Hg₂CdS₂Se [R3m], under biaxial strain of -2.25% in the (0001) plane, other dimensions fixed | WC | E_strained − E_unstrained: 12.00 meV atom⁻¹ | direction-averaged in-plane stress σ_ip (positive for tension): -3.354 GPa
ZnMgSr₄Sb₄ [Cm], (001) biaxial strain, ε = +0.75% | PET-OMAD-S (machine-learned potential) | E_strained − E_unstrained: 0.670 meV atom⁻¹ | direction-averaged in-plane stress σ_ip (positive for tension): 0.449 GPa
MgPb₃S₄ [P4/mmm], (001) biaxial strain, ε = +1% | GGA-PBEsol | E_strained − E_unstrained: 2.234 meV atom⁻¹ | direction-averaged in-plane stress σ_ip (positive for tension): 1.479 GPa
Al₃In₂PAs₄ [Imm2], (001) biaxial strain, ε = +2% | GGA-PBEsol | E_strained − E_unstrained: 5.523 meV atom⁻¹ | direction-averaged in-plane stress σ_ip (positive for tension): 1.792 GPa